compound & system & functional & remark & result \\
\hline
hydroxylated α-Al$_2$O$_3$(0001) slab carrying 15.3 bridging OH groups per square nanometer of surface & S atom (in CH3O3S, which has no bond to the surface; bonded to 3 O and C; accepting an H bond from O) of reacted MeSO3H (split into CH3O3S (with no bond to the surface) and H (on O)), coverage = 0.73/nm2 & r2SCAN ΔSCF on r2SCAN+rVV10 geometries & its lab check passed, but had no case like this; other products may be lower & core-level S 2p3/2 binding energy (from the vacuum level of the adsorbate-free surface, calibrated to one measured line) 172.37 eV \\
bare (111)-oriented iridium surface & S atom (in F3S; bonded to 3 F, and to 3 Ir of the surface) of reacted SF4 (split into F3S (on Ir) and F (on Ir)), coverage = 0.98/nm2 & r2SCAN ΔSCF on r2SCAN+rVV10 geometries & its lab check passed, but had no case like this; other products may be lower & core-level S 2p3/2 binding energy (from the Fermi level, calibrated to one measured line) 166.12 eV \\
bare (110)-oriented molybdenum surface & S atom (bonded to 3 O and C) of intact adsorbed MeSO3H, coverage = 0.89/nm2 & RPBE ΔSCF on r2SCAN+rVV10 geometries & its lab check passed, but had no case like this; at best metastable, as a reacted form is lower & core-level S 2p3/2 binding energy (from the Fermi level, calibrated to one measured line) 169.19 eV \\
bare (0001)-oriented ruthenium surface & S atom (in C4H4S; bonded to C, and to 2 Ru of the surface) of reacted thiophene (rearranged), coverage = 0.99/nm2 & RPBE ΔSCF on r2SCAN+rVV10 geometries & its lab check passed, but had no case like this; other products may be lower & core-level S 2p3/2 binding energy (from the Fermi level, calibrated to one measured line) 162.43 eV \\